First-principles data

Ca5Ag (P4/mmm) by GAM -> electronic density of states near the Fermi level (within about 0.2 eV) 1.143 states/eV per atom
PtRhGe2 (Pmn2_1, no. 31), (1 0 0) surface, 9.1 Å thin film by mBEEF -> work function 4.88 eV